* orthorhombic AuUCsTe3 [Cmcm, #63], (110) slab, 4.2 Å film: LDA (remark: doubtful: it includes the strain energy of another functional's geometry) surface energy 0.57 J/m2